Zn at the Σ17 (410)[001] symmetric tilt grain boundary in fcc Cu, substituting for Cu, 1.26 solute atoms per nm²
functional: DFT-r2SCAN
shortest Zn–Cu interatomic distance: 2.59 Å
Bader partial charge on the Zn solute: 0.34 e
solute-induced expansion normal to the boundary (relative to the clean boundary): 0.03 Å